Task: estimate the PBEsol result for Hf3BN2 (space group Immm) (-2.25% biaxial strain in the (001) plane, other dimensions held) (remark: without LO-TO splitting).
Answer: highest phonon wavenumber at q = 0 (without LO–TO splitting) 712 1/cm

Q: What does N12-SX give for Mg₂Pb₃S₄Se (space group R3m, no. 160)?
A: The theoretical smallest direct gap is 2.127 eV.

Task: estimate the PBEsol+D3(BJ) result for AgLaZnIn₂ (space group I-4m2, no. 119).
Answer: atomic volume 22.2 Å³ per atom

Q: What does r2SCAN give for ZrTiMoLi (space group F-43m, no. 216)?
A: The ρ_calc is 5.922 g/cm^3, the mean nearest-neighbour (NN) spacing is 2.804 angstrom, the a is 6.475 angstrom and the ⟨d⟩ from the Li site to its 8 NNs is 2.804 angstrom.

Task: estimate the rVV10 result for IrAuSn₄ (space group P4/mmm, no. 123).
Answer: formation energy from the elements -0.18 eV atom⁻¹

Task: estimate the r2SCAN+D3(BJ) result for trigonal Se (-2.25% biaxial strain in the (10-10) plane) (remark: without LO-TO splitting).
Answer: highest phonon wavenumber at q = 0 (without LO–TO splitting) 239 1/cm
As measured, unstrained Se (trigonal, P3121) has a highest zone-centre phonon of 29.5 meV (A1 mode, Raman).

Q: What does LDA give for B11 TiAu (space group P4/nmm) (+0.8% uniaxial strain along [001])?
A: The theoretical energy gap is 0.00 eV.

Q: What does r2SCAN+D4 give for BiGaO3 (space group Pcca) (+2.4% uniaxial strain along [001])?
A: The total energy per atom referenced to zero strain is 1.751 meV/atom and the stress along the uniaxial loading direction (positive for tension) is 1.704 GPa.

Q: What does HSE06 give for LiSrZnF₆ (space group P312, no. 149) (-0.75% biaxial strain in the (0001) plane)?
A: The atomic volume is 13.5 Å³ per atom.

Task: estimate the PBEsol result for In₃NAsSb (space group Cm, no. 8).
Answer: atomic volume 25.4 Å³ per atom

Task: estimate the HSE06 result for Sc₂BiS (space group C2/m, no. 12).
Answer: theoretical energy gap 0.00 eV

Task: estimate the HSE06 result for BaPb₃S₄ (space group Cmmm, no. 65).
Answer: theoretical energy gap 1.36 eV